DFT results

Compound; Space group; Method; Result
Y4P2SeS; P2/m; r²SCAN; "number of electrons in occupied 4d states per Y atom 2.0; number of electrons in occupied 3p states per P atom 4.0; mean energy of the filled phosphorus 3p states measured from the Fermi level -3.39 eV; number of electrons in occupied 4p states per Se atom 4.7; mean energy of the filled selenium 4p states measured from the Fermi level -4.86 eV; number of electrons in occupied 3p states per S atom 4.8"
NiCu₃Ga₂; C2/m, No. 12; r²SCAN; "number of electrons in occupied 4p states per Ga atom 2.5; mean energy of the filled gallium 4p states measured from the Fermi level -4.51 eV"
Ca₂PtGe₂; C2/m, No. 12; r²SCAN; "number of electrons in occupied 5d states per Pt atom 9.1; mean energy of the filled platinum 5d states measured from the Fermi level -3.46 eV; number of electrons in occupied 4s states per Ge atom 1.6; mean energy of the filled germanium 4s states measured from the Fermi level -8.45 eV; number of electrons in occupied 4p states per Ge atom 3.4; mean energy of the filled germanium 4p states measured from the Fermi level -2.50 eV"
KTlReCl6; P-31c; r2SCAN+rVV10; "number of electrons in occupied 3p states per K atom 6.0; occupied K 3p band centre relative to the VBM -12.49 eV; number of electrons in occupied 6s states per Tl atom 2.0; occupied Tl 6s band centre relative to the VBM -3.66 eV; number of electrons in occupied 6p states per Tl atom 0.7; number of electrons in occupied 5d states per Re atom 4.9"
Ba₂In₂Sn₅; P4/mmm, No. 123; r²SCAN; "number of electrons in occupied 5s states per Sn atom 1.6; mean energy of the filled tin 5s states measured from the Fermi level -6.76 eV; number of electrons in occupied 5p states per Sn atom 2.7; mean energy of the filled tin 5p states measured from the Fermi level -2.32 eV"
CaTi₃Bi₄; Fmmm, No. 69; r²SCAN; "number of electrons in occupied 3d states per Ti atom 3.0; mean energy of the filled titanium 3d states measured from the Fermi level -1.33 eV; number of electrons in occupied 6s states per Bi atom 1.8; mean energy of the filled bismuth 6s states measured from the Fermi level -11.09 eV; number of electrons in occupied 6p states per Bi atom 3.7; mean energy of the filled bismuth 6p states measured from the Fermi level -2.78 eV"
La2MgGa6; P-3m1; r²SCAN; "number of electrons in occupied 5d states per La atom 2.3; mean energy of the filled lanthanum 5d states measured from the Fermi level -2.35 eV; number of electrons in occupied 4f states per La atom 0.2; mean energy of the filled lanthanum 4f states measured from the Fermi level -1.61 eV; number of electrons in occupied 4s states per Ga atom 1.1; mean energy of the filled gallium 4s states measured from the Fermi level -6.17 eV"
CeEuAl₃O₇; Cmm2, No. 35; r2SCAN+U; "number of electrons in occupied 4f states per Eu atom 6.9; occupied Eu 4f band centre relative to the VBM -0.08 eV; number of electrons in occupied 3p states per Al atom 0.7; occupied Al 3p band centre relative to the VBM -7.41 eV; number of electrons in occupied 2p states per O atom 5.1; occupied O 2p band centre relative to the VBM -6.39 eV"